Computed values

compound & case & functional & remark & solution energy (taking up NH3 and giving off H2O) [eV per N] & magnitude of the change on doping in the vacuum-level step [eV] \\
\hline
free-standing (010) slab of polar orthorhombic (Pca21) Hf0.5Zr0.5O2 with 6 cation layers & polar axis c, Hf and Zr in alternate planes, 2×1 cell, bare, doped with 2 N for O and 1 O vacancy per 53 Å² cell, dopants in the middle layers & PBEsol on r2SCAN+rVV10 geometries & not checked against measurements; the doped film is only metastable; includes a rearrangement of a face & 2.484 & 0.00 \\